gaseous SiH(OEt)2, name: diethoxohydridosilicon | ωB97M-V without VV10//ωB97X-D3(BJ) | dipole moment 1.42 D
cubic C (carbon) (Fd-3m), substitutional iridium | HSE06 (remark: spin-orbit coupling matters here, and is left out; less sure for a partly filled d or f shell; the host's gap may be too narrow) | transition level above valence band (+1/0) 3.19 eV | transition level below conduction band (+1/0) 2.11 eV | transition level above valence band (0/-1) 4.28 eV | transition level below conduction band (0/-1) 1.02 eV
the reaction CHCHCHCHC(C)O* + O* → CCHCHCHC(C)O* + OH* on Ir(211) | RPBE//rev-vdW-DF2 (remark: a much lower path may exist) | activation barrier from the separately adsorbed reactants 1.94 eV
appearance of Cl⁺ from gaseous ReO2Cl3 under electron impact (co-products: ReO2Cl2 + 2 e⁻) | PBE0-D3(BJ)//ωB97X-D3(BJ) (remark: not checked against measurements) | thermochemical threshold energy at 0 K 14.94 eV
cubic zinc sulfide, nitrogen on the sulfur site, lowest-energy structure taken separately for each charge | r2SCAN (remark: not checked against measurements) | relaxation volume (charge -1, Fermi level at the valence band top) -19.6 Å³ | relaxation volume (charge -1, Fermi level at the conduction band bottom) -29.0 Å³ | slope of the formation energy with tensile biaxial strain in the (001) plane (charge -1, Fermi level at the valence band top) 77 meV/% | slope of the formation energy with tensile strain under uniaxial stress along [110] (charge -1, Fermi level at the valence band top) 40 meV/%
the gas-phase reaction BiEt3 → BiEt2 + Et | ωB97M(2)//PBE0-D3(BJ) (remark: not checked against measurements) | bond dissociation enthalpy at 298 K 205.8 kJ/mol
the gas-phase dissociative ionization e⁻ + Sc(OMe)2 → Sc(OMe)⁺ + OCH3 + 2 e⁻ | r²SCAN-D4//ωB97X-D3(BJ) (remark: not checked against measurements) | thermochemical threshold energy at 0 K 10.51 eV
hydrogenated amorphous SiC with 42 atomic percent hydrogen (simulated as Si40C44H60), reaction Si-H + NH3 → Si-NH2 + H2 of one molecule with one Si-H bond, for one typical Si–H bond of length 1.49 Å, with Si bound to 2 H and 2 C and the departing H bound to 1 Si | PBE0-D3(BJ) on r²SCAN+rVV10 geometries (remark: the glass is a bond-switching model) | calculated gap of the cell at Γ (before the molecule comes) 4.32 eV | calculated gap of the cell at Γ (with the molecule beside it, before it reacts) 4.30 eV | calculated gap of the cell at Γ (at the transition state) 4.26 eV | calculated gap of the cell at Γ (in the product) 4.29 eV
rutile TiO2 (P42/mnm), As on O's site | r²SCAN with HSE06 band edges (remark: a charge may not be stable; this method missed its lab check on levels) | zero phonon line (hole capture at charge -1) 2.47 eV | relaxation energy (hole capture at charge -1) 0.89 eV | mean phonon energy (hole capture at charge -1) 42 meV | lower bound on the Huang Rhys factor (hole capture at charge -1) 21.4 | classical barrier to nonradiative capture (hole capture at charge -1) 0.70 eV | emission width at 300 K (hole capture at charge -1) 0.56 eV
the reaction CH2NH2* → CH2NH* + H* on Si-terminated tetragonal MoSi2(112) | r²SCAN+rVV10//rev-vdW-DF2 (remark: not checked against measurements) | reaction energy (each species adsorbed separately) -0.32 eV
gas-phase reaction [BaF2]2 → 2 BaF2 | a collision-limit estimate on r²SCAN-D4//PBE0-D3(BJ) (remark: not checked against measurements) | log10 of an upper bound on the high-pressure rate constant in s⁻¹ (200 °C) -6.6 | log10 of an upper bound on the high-pressure rate constant in s⁻¹ (300 °C) -2.3 | log10 of an upper bound on the high-pressure rate constant in s⁻¹ (400 °C) 0.7
gas-phase dissociation As(OEt)3⁺ → As(OEt)2 + OEt⁺ (rearranged) | ωB97M-V//ωB97X-D3(BJ) (remark: not checked against measurements) | dissociation energy at 0 K 0.81 eV
baddeleyite-type hafnium oxide, sulfur on the oxygen site, charge 0, on the O site with 3 Hf at 2.04 to 2.14 Å, atom: O with 4 Hf at 2.08 to 2.26 Å, 4.3 Å from the defect | r2SCAN | Bader charge of O (ground state) -1.34 e | change in the Bader charge of O (from the perfect crystal) 0.01 e
lanthanum and tantalum co-doped tetragonal-phase HfO2 (P42/nmc), at 12.5% and 12.5% of cation sites, respectively, stress-free, Hf24La4Ta4O64 SQS supercell, one configuration | LDA (remark: not checked against measurements; the tetragonal cell is distorted, and is tetragonal only on average) | mean optical permittivity 5.27
gaseous SiH(OH)3, name: trihydroxysilane | binary-encounter-Bethe (BEB) theory on Hartree-Fock orbitals with an ωB97M-V threshold (remark: not checked against measurements; its ionization threshold is unsure) | electron-impact ionization rate coefficient (Maxwellian electrons, kT = 2 eV) 5.6e-17 m³/s | electron-impact ionization rate coefficient (Maxwellian electrons, kT = 3 eV) 6.8e-16 m³/s | electron-impact ionization rate coefficient (Maxwellian electrons, kT = 5 eV) 6.2e-15 m³/s | electron-impact ionization rate coefficient (Maxwellian electrons, kT = 10 eV) 4.1e-14 m³/s
removal of NCO from gaseous MgCl(NCO) to leave MgCl | PBE0-D3(BJ)//ωB97X-D3(BJ) (remark: not checked against measurements) | bond dissociation energy at 0 K 4.57 eV
hydroxylated wurtzite ZnO(0001), with 5.6 bridging OH per nm², surface O atom (bonded to H and Zn, and to Hf of the adsorbate; donating an H bond to O; 0.6 Å above the adsorbate-free surface's top heavy atom) beside the adsorbed product of the step O-H* + HfCl4 → O-HfCl3* + HCl, coverage 0.92 per nm² | HSE06 ΔSCF on r²SCAN+rVV10 geometries (remark: its lab check passed, but had no case like this; the slab has an unscreened polarization field; the slab's own field lowers the top's lines by roughly 0.2 eV against the substrate's; the product may have lower forms) | core-level O 1s binding energy (from the vacuum level of the adsorbate-free surface, calibrated to one measured line) 533.59 eV | core-level O 1s binding-energy shift (relative to the substrate's own line) 0.48 eV
interstitial H in amorphous In-Ga-Zn oxide (In:Ga:Zn = 1:1:4) | HSE06 (relaxed in HSE06) (remark: a learned potential made the glass; not checked against measurements; the RPA puts such levels lower in energy) | standard deviation over samples of the transition level (+1/-1, between each charge's most stable site, counting only the hydride at -1) 0.17 eV
Gd-doped layered hexagonal Al0.83Sc0.17N (16.7% of cation sites, layers held flat), stress-free, Al32Sc8Gd8N48 SQS supercell, one configuration | PBEsol (remark: not checked against measurements) | energy relative to the wurtzite phase 134.0 meV per formula unit
gas-phase ion-pair formation e⁻ + Al(OiPr)3 → Al(OiPr)2⁻ + OiPr⁺ (rearranged) + e⁻ | PBE0-D3(BJ)//ωB97X-D3(BJ) (remark: not checked against measurements) | thermochemical threshold energy at 0 K 8.92 eV
Ga2O3 with an amorphous structure, reaction Ga-O + H2O → Ga-OH + H-O of one molecule with one Ga-O bond, one bond chosen for a low-lying TS, d(Ga–O) = 1.89 Å, ∠Ga–O–Ga = 103° and 118° from this bond, 5 O on the attacked Ga, 3 Ga on the leaving O | PBE0-D3(BJ) on r²SCAN+rVV10 geometries (remark: barely checked against measurements; a learned potential made the glass; probably about 0.2 eV too low, to judge by coupled cluster on molecules; the search is unsure in glasses with a metal) | transition-state energy (relative to the free gas and the empty glass) -0.57 eV
P21/c Hf0.25Zr0.75O2 with 3.12% of the cations replaced by Ce, stress-free, Zr24Hf7CeO64 SQS supercell, one configuration | LDA | mean static permittivity (at fixed strain) 19.4 | lowest principal static permittivity (at fixed strain) 16.0 | middle principal static permittivity (at fixed strain) 20.2 | highest principal static permittivity (at fixed strain) 22.2
gas-phase reaction Hf(N(CH3)2)3Cp + SiH3NHSiH3 → Hf(N(SiH3)2)(N(CH3)2)3 + CpH, second reactant: a molecular model of an imide bridge; surface modeled: silicon nitride | ωB97X-D3(BJ) | Hf-N distance (new bond in the first product) 2.09 Å | Hf-N Mayer bond order (new bond in the first product) 0.88 | Hirshfeld charge on the Hf in the first product 0.72 e | H-C distance (new bond in the second product) 1.11 Å | H-C Mayer bond order (new bond in the second product) 0.92
cubic CoSi (cobalt monosilicide) (P213), self-supporting film (orientation (100), thickness 0.44 nm), thickness 8 atomic layers, two mixed Co/Si surfaces, each cut 0.87 Å above the underlying Co/Si layer | PBEsol + non-self-consistent spin-orbit coupling on rescaled r²SCAN geometries (remark: the relaxation wasn't fully converged; functionals differ widely on its moments) | density of states at the Fermi level 0.464 states/(eV atom)
wurtzite GaN with Ca on 8.33% of the cation sites and Si on 8.33% of the cation sites, stress-free, one quasi-random Ga40Ca4Si4N48 cell, single domain | r²SCAN+rVV10 (remark: this method missed its lab check) | piezoelectric constant d33 3.4 pm/V | piezoelectric constant d31 -1.7 pm/V | piezoelectric constant d15 -4.2 pm/V | piezoelectric constant d33,f of a clamped film (along c) 2.33 pm/V
the gas-phase reaction WOI4 → WOI3 + I | a collision-limit estimate on PBE0-D3(BJ) (remark: not checked against measurements) | log10 of an upper bound on the high-pressure rate constant in s⁻¹ (200 °C) 4.1 | log10 of an upper bound on the high-pressure rate constant in s⁻¹ (300 °C) 6.5 | log10 of an upper bound on the high-pressure rate constant in s⁻¹ (400 °C) 8.2
cubic Ta (tantalum) (Im-3m), under uniaxial strain perpendicular to (110), in-plane lattice parameters fixed | r2SCAN (remark: past the first instability in r2SCAN) | volume change (at 9% tensile strain) 9.0 % | volume change (at 12% tensile strain) 12.0 % | volume change (at 15% tensile strain) 15.0 % | volume change (at 18% tensile strain) 18.0 % | volume change (at 21% tensile strain) 21.0 % | volume change (at 24% tensile strain) 24.0 %
low-density amorphous InGaZnO4 (5.53 g/cm³), O atom (bonded to 1 Ga and 2 Zn; 3.21 Å from the defect) at an O vacancy holding one H (charge -1; as H on metal; the missing O was bonded to 2 In and 1 Ga; nearest metals In at 1.9 Å, Ga at 1.9 Å, In at 2.1 Å, Zn at 3.9 Å and Zn at 3.9 Å) | r2SCAN (remark: such values missed their lab check; a learned potential made the glass; metals trap two of the electrons, and in HSE06 such forms are almost never as stable as charge +1) | quadrupole coupling C_Q of ¹⁷O -4.54 MHz | field-gradient asymmetry η 0.83
wurtzite ZnO with 16.7% Na and 16.7% Ga on the cation sublattice, stress-free, Zn32Na8Ga8O48 SQS supercell, one configuration | HSE06 (remark: not checked against measurements) | longitudinal sound speed along c at open circuit 5.89 km/s
product complex (PC) for the silylation TiF4(g) + SiH2Cl2(g) → Ti(SiHCl2)F3(g) + HF(g), multiplicity = 1 | ωB97X-D3(BJ) | Ti-F distance (bond that the reaction breaks) 2.25 Å | Ti-F Mayer bond order (bond that the reaction breaks) 0.26 | H-Si distance (bond that the reaction breaks) 2.70 Å | H-Si Mayer bond order (bond that the reaction breaks) 0.00 | Ti-Si distance (bond that the reaction forms) 2.57 Å | Ti-Si Mayer bond order (bond that the reaction forms) 0.91
the gas-phase dissociative ionization e⁻ + CHFCl2 → CHFCl⁺ + Cl + 2 e⁻ | B2GP-PLYP-D3(BJ)//ωB97X-D3(BJ) (remark: this method's mean absolute error is over its lab check's limit) | thermochemical threshold energy at 0 K 11.72 eV
CH3C(C)NH* → CH3CNH* + C* on Rh(111) | optB88-vdW//rev-vdW-DF2 (remark: not checked against measurements) | reaction energy (each species adsorbed separately) 0.05 eV